- orthorhombic Al2Ga2As2O9 in Pbam, orthorhombic, V_O, site 2c at 0 0.5 0: r²SCAN with HSE06 band edges (2+/0) CTL above the VBM 1.96 eV, (2+/0) CTL below the CBM 3.04 eV
- orthorhombic ZnCaO2 in Pna2_1, orthorhombic, V_Ca: r²SCAN with HSE06 band edges (3+/+) CTL above the VBM 0.19 eV, (3+/+) CTL below the CBM 3.65 eV
- rhombohedral lanthanum aluminate in R-3c, rhombohedral, (V_Al + V_O) complex: HSE06 (remark: a level of v_Al–v_O may be missing) (−/2−) CTL above the VBM 4.29 eV, (−/2−) CTL below the CBM 1.17 eV, (2−/3−) CTL above the VBM 4.70 eV, (2−/3−) CTL below the CBM 0.76 eV
- monoclinic La5O2NS4 in C2/m, monoclinic, F_S, site 4i at 0.34 0 0.76: r²SCAN with HSE06 band edges (remark: further charges may be stable) (+/0) CTL above the VBM 2.23 eV
- chalcopyrite BeGeAs2, V_Be: HSE06 (−/2−) CTL above the VBM 0.56 eV, (−/2−) CTL below the CBM 0.73 eV
- TlLuTe2 in R-3m, Te vacancy: HSE06 (remark: further charges may be stable) (2+/+) CTL above the VBM 0.13 eV, (2+/+) CTL below the CBM 0.83 eV, (+/0) CTL above the VBM 0.34 eV, donor ionization energy (+/0) 0.62 eV
- tetragonal InMg2AgSe4 in I-42m, tetragonal, V_In: HSE06 (remark: further charges may be stable) acceptor ionization energy (0/−) 1.18 eV, (0/−) CTL below the CBM 1.04 eV
- tetragonal V2ZrCaO8 in I-4m2, tetragonal, vanadium-on-Zr antisite defect: r²SCAN with HSE06 band edges (+/0) CTL above the VBM 1.76 eV, donor ionization energy (+/0) 2.22 eV, acceptor ionization energy (0/−) 2.43 eV, (0/−) CTL below the CBM 1.55 eV
- hexagonal AgBaAs in P6_3/mmc, hexagonal, Ba_i: r²SCAN+rVV10 with HSE06 band edges (2+/+) CTL above the VBM 0.46 eV, (2+/+) CTL below the CBM 0.23 eV, (+/0) CTL above the VBM 0.66 eV, donor ionization energy (+/0) 0.03 eV
- two-layer pseudowollastonite (CaSiO3) in C2/c, O vacancy, site 8f at 0.23 0.4 0.39: r²SCAN with HSE06 band edges (remark: further charges may be stable) (2+/+) CTL above the VBM 2.42 eV, (2+/+) CTL below the CBM 4.12 eV
- cubic TiZrBa2O6 in Fm-3m, cubic, Ti_Zr: r²SCAN with HSE06 band edges (remark: further charges may be stable) (2+/0) CTL above the VBM 0.92 eV, (0/−) CTL below the CBM 0.24 eV
- tetragonal lanthanum vanadate, vanadium-on-La antisite defect: r²SCAN with HSE06 band edges (+/0) CTL above the VBM 2.70 eV, donor ionization energy (+/0) 1.88 eV, acceptor ionization energy (0/−) 3.39 eV, (0/−) CTL below the CBM 1.19 eV
- Ruddlesden–Popper Zr2Ba3O7, O_i: r²SCAN with HSE06 band edges (2+/0) CTL above the VBM 0.15 eV
- tetragonal NbCu2AgSe4 in P-42m, tetragonal, Mg_Cu: HSE06 (remark: further charges may be stable) acceptor ionization energy (0/−) 1.82 eV, (0/−) CTL below the CBM 0.20 eV
- AgZnPO4 in P21/c, O vacancy, site 4e at 0.35 0.67 0.12: HSE06 (remark: further charges may be stable) (2+/0) CTL above the VBM 1.54 eV, (2+/0) CTL below the CBM 2.05 eV
- trigonal MgCa2O3 in P-3m1, trigonal, V_Ca: HSE06 (2+/+) CTL above the VBM 0.57 eV, (2+/+) CTL below the CBM 5.16 eV, (+/−) CTL above the VBM 0.58 eV, (+/−) CTL below the CBM 5.15 eV